First-principles data

crystal & symmetry & case & method & remark & result \\
\hline
amorphous ternary oxide containing indium and gallium in a mole ratio of 2 to 1 & - & In atom (bonded to 5 O and 1 H; to 5 O without the defect; 1.88 Å from the defect) at an O vacancy holding two H (charge 0; as two H on metals; the missing O was bonded to 1 In and 2 Ga; nearest metals Ga at 2.0 Å, Ga at 2.1 Å, In at 2.4 Å, In at 2.9 Å and Ga at 3.6 Å) & HSE06 on r²SCAN geometries & such values missed their lab check, which had only other elements; a learned potential made the glass; the sign means little, as η is near 1 & quadrupole coupling C_Q of ¹¹⁵In 206 MHz \\
Si & - & S_Si-As_Si pair, charge 0, Cs but nearly C3v symmetry, atom: the defect's S, with 3 Si as neighbours & RPBE at r²SCAN's lattice & - & single-atom (Einstein) wavenumber (stiffest axis, with all other atoms held, 64-site cell, one k-point) 290 cm-1 \\
Mo2C & Pbcn & S trapped at a vacancy of C, S next to 6 Mo & r2SCAN & - & shortest S-Mo distance 2.26 Å; distance of S from the nearest ideal C site (a vacated one) 0.03 Å \\
HF2⁻-induced Si-O bond cleavage of the Si(CH2CH2CF3)(OH)2-OSiH3 cluster (low-k film or silane monolayer model) in aqueous solution & - & plus 3 explicit H2O, etchant conc. 1 M, proceeding associatively & r²SCAN-D4/SMD//B3LYP-D4 & this method missed its lab check & Gibbs energy of the reactant complex relative to the separated reactants (25 °C) 8.5 kJ/mol; Gibbs energy of the first transition state relative to the separated reactants (Si-F forms, 25 °C) 54.6 kJ/mol; Gibbs energy of the intermediate relative to the separated reactants (adduct, 25 °C) 42.4 kJ/mol; Gibbs energy of the second transition state relative to the separated reactants (Si-O breaks and H transfer, 25 °C) 44.0 kJ/mol; Gibbs energy of the product complex relative to the separated reactants (25 °C) 5.4 kJ/mol \\
otherwise H-covered Ge(001)-2×1 with its in-plane lattice constant strained by +1.5% & - & reaction B2H6(g) → BH3* + BH3(g) (dissociative adsorption) at the two atoms of one dimer (bare Ge and bare Ge), in-plane supercell area 2.64 nm² & HSE06-D3(BJ)//r²SCAN+rVV10 & not checked against measurements & adsorption energy before reaction (negative if bound) -0.38 eV; reaction energy (from the separated reactants to the separated products) 1.03 eV; reaction energy (from the separated reactants to the separated products, at the best site found) 0.60 eV \\
Zr(cyclo[C(CH3)CHCCHCH]) adsorbed on Al-terminated D023-ZrAl3(110) & - & - & RPBE//rev-vdW-DF2 & the same calculation in rev-vdW-DF2 missed its lab check & formation energy (against Zr(s), CH4(g) and H2(g)) 6.04 eV \\
uncovered (110) surface of TiO2 with the rutile structure & - & ordered monolayer of the sulfonic acid C8H18O3S (R-SO3H → RSO3* + H*, R = octyl, H* on a surface anion) & BEEF-vdW on rev-vdW-DF2 geometries & this kind of calculation missed its lab check; sensitive to the slab's thickness; at one density or more, not every molecule is bonded to the surface; at one density or more, protons moved, so the layer isn't quite the equation's product & packing density with the lowest energy per molecule (out of 2.61, 3.49 and 5.23) 2.61 molecules/nm² \\
α-quartz SiO2 & P3221 & S on O's site next to interstitial H, in its lowest form at each charge & r2SCAN & not checked against measurements & relaxation volume (charge -1, Fermi level at the valence band top) 36.1 Å³; relaxation volume (charge -1, Fermi level at the conduction band bottom) 21.2 Å³; slope of the formation energy with tensile biaxial strain in the (001) plane (charge -1, Fermi level at the valence band top) -153 meV/%; slope of the formation energy with tensile strain under uniaxial stress along [100] (charge -1, Fermi level at the valence band top, minimum over orientations) -80 meV/%; slope of the formation energy with tensile strain under uniaxial stress along [100] (charge -1, Fermi level at the valence band top, maximum over orientations) -34 meV/% \\
Si2N2O & Cmc21 & Ni on Si's site, charge -2, spin 1, about C1 symmetry, nucleus: Si with 1 O at 1.64 Å and 3 N at 1.65 to 1.76 Å, 3.16 Å from the atom with the most spin & DD-PBE0 on HSE06 geometries & the isotropic part lacks core polarization & isotropic ²⁹Si hyperfine coupling a 2.15 MHz; axial ²⁹Si hyperfine coupling b (A∥ = a + 2b) 0.34 MHz \\
Mo & Im-3m & Si-H pair (Si on Mo's site and interstitial H), 108-site supercell, 3.62 Å apart, sharing 1 host neighbour, H beside 4 Mo & r2SCAN & not checked against measurements & binding energy (positive if they attract) 0.026 eV \\
Rh & Fm-3m, No. 225 & solute element In at the (111)-oriented free surface, unreconstructed vicinal (332) surface, close-packed B-type steps (triangular microfacet), terrace width 12.3 Å, one In atom per 8.0 Å of step length & RPBE on rescaled PBEsol geometries & the same calculation in r2SCAN+rVV10 missed its lab check & binding energy to the step (from its best terrace site to its best step site, positive if it gathers at steps) 0.29 eV; change in the step energy per length (on moving the In from the terrace to the step) -36 meV/Å; log10 of the ratio of its best step site's occupancy to its best terrace site's (dilute Boltzmann estimate at 25 °C) 5.0; log10 of the ratio of its best step site's occupancy to its best terrace site's (dilute Boltzmann estimate at 200 °C) 3.1; log10 of the ratio of its best step site's occupancy to its best terrace site's (dilute Boltzmann estimate at 400 °C) 2.2 \\
beta-Ga2O3 & C2/m, No. 12 & Zr_Ga-Li_Ga pair, charge 0, spin 1/2, on the Ga site with 4 O at a mean 1.84 Å and the Ga site with 6 O at a mean 2.00 Å, about C1 symmetry, nucleus: Ga with 4 O at 1.83 to 1.86 Å, 3.29 Å from the atom with the most spin & DD-PBE0 on HSE06 geometries & the isotropic part lacks core polarization & isotropic ⁶⁹Ga hyperfine coupling a -16.2 MHz; axial ⁶⁹Ga hyperfine coupling b (A∥ = a + 2b) 0.48 MHz \\
dissociation step *W(CH2)(CH3)5 → *W(CH3)5 + *CH2 on the (110) facet of W & - & - & rev-vdW-DF2 & - & zero-point correction to the forward barrier -0.05 eV \\
product complex formed when InF3 exchanges ligands with Al(N(CH3)2)3 in the gas phase, giving In(N(CH3)2)F2 and Al(N(CH3)2)2F & - & 2S+1 = 1 & ωB97X-D3(BJ) & - & In-F distance (bond that the reaction breaks) 4.17 Å; In-F Mayer bond order (bond that the reaction breaks) 0.00; Al-N distance (bond that the reaction breaks) 1.95 Å; Al-N Mayer bond order (bond that the reaction breaks) 0.68; In-N distance (bond that the reaction forms) 2.16 Å; In-N Mayer bond order (bond that the reaction forms) 0.54 \\
SiH3CH3 adsorbed on Si-terminated MnP-type RhSi(011) (axes b < a < c) precovered with 8.8 CH3 per nm² & - & slab cell with a surface area of 1.58 nm² & optB88-vdW//rev-vdW-DF2 & the same calculation in rev-vdW-DF2 missed its lab check on clean surfaces; the layer rearranges into a lower form than its reference; the search may have missed a lower arrangement of the layer & adsorption energy (negative if bound) -0.34 eV \\
[Ba(C2H4NO2)(OH)(H2O)6] dissolved in water & - & dodecahedral, singlet, ligand bound by 1 carboxyl O; ligand, in any protonation state: glycinate & ωB97M-V/SMD//B3LYP-D4 with 12 explicit outer waters & - & total intrinsic atomic orbital charge on the outer waters -0.17 e \\